DFT results

Pb2MgCdSn2Se6 in C2 by DFT-PBEsol -> volume 25.5 Å³/atom